Computed values

DFT-PBEsol predicts that orthorhombic W-Co compound WCo5 in Cmmm has a D(E) averaged from about 0.2 eV below to about 0.2 eV above EF of 1.277 states/eV per atom and a spin polarization P close to the Fermi level of -25.92 %.